Computed values

MoW2 (space group Cmcm, orthorhombic), biaxially strained by +0.8% in the (001) plane by EAM (force field) → strain energy per atom 3.210 meV atom⁻¹, average in-plane stress (tensile positive) 3.984 GPa
ordered Ba2Sn0.5Ge0.5Bi2 (space group Cm, monoclinic), (010) in-plane biaxial strain of +2.4%, no out-of-plane cell relaxation by r²SCAN → strain energy per atom 8.057 meV atom⁻¹, average in-plane stress (tensile positive) 1.435 GPa
Al2In (space group P-3m1, trigonal), biaxially strained by -1% in the (0001) plane by PET-MAD-S 1.6 (machine-learned potential) → strain energy per atom 1.054 meV atom⁻¹, average in-plane stress (tensile positive) -0.889 GPa
Fe7Ni (space group Cmmm, orthorhombic), (001) in-plane biaxial strain of +3.6%, no out-of-plane cell relaxation by PET-OMat-S (machine-learned potential) → strain energy per atom 30.24 meV atom⁻¹, average in-plane stress (tensile positive) 11.39 GPa
NbO4Rb3 (space group I-42m, tetragonal), biaxially strained by +4.5% in the (100) plane by PBEsol → strain energy per atom 10.10 meV atom⁻¹, average in-plane stress (tensile positive) 1.508 GPa
Mo5Nb2 (space group I4/mmm, tetragonal), +0.8% strain applied along the [110] axis by SevenNet-l3i5 (machine-learned potential) → strain energy per atom 0.277 meV atom⁻¹, applied uniaxial stress (σ > 0 for tension) 0.678 GPa
MgAu2Ga (space group Fm-3m), +1.6% biaxial strain in the (001) plane by mBEEF (remark: doubtful: the k-mesh, or the interpolation on it, may be too coarse) → strain energy per atom 1.360 meV atom⁻¹, average in-plane stress (tensile positive) 0.438 GPa
ordered SrHf0.5Ti0.5O3 (space group I4/m, tetragonal), +3% [001]/[110] shear strain by MACE-MPA-0 (machine-learned potential) → strain energy per atom 2.622 meV atom⁻¹, shear stress τ 2.615 GPa
Ag8Ti5V (space group Cmmm, orthorhombic), biaxially strained by -1.2% in the (001) plane by SevenNet-0 (machine-learned potential) (remark: not the ground state) → strain energy per atom 2.362 meV atom⁻¹, average in-plane stress (tensile positive) -1.874 GPa
2H-AlP, (0001) in-plane biaxial strain of -2.25%, no out-of-plane cell relaxation by CHGNet 0.3.0 (machine-learned potential) → strain energy per atom 9.338 meV atom⁻¹, average in-plane stress (tensile positive) -3.716 GPa
rhombohedral graphite (C) (space group R-3m, rhombohedral), +0.75% strain applied along the [11-20] axis by rev-vdW-DF2 → strain energy per atom 1.502 meV atom⁻¹, applied uniaxial stress (σ > 0 for tension) 7.501 GPa
AsAuSe2Y4 (space group P2/m, monoclinic), -1.6% strain applied along the [010] axis by SevenNet-l3i5 (machine-learned potential) → strain energy per atom 0.920 meV atom⁻¹, applied uniaxial stress (σ > 0 for tension) -0.724 GPa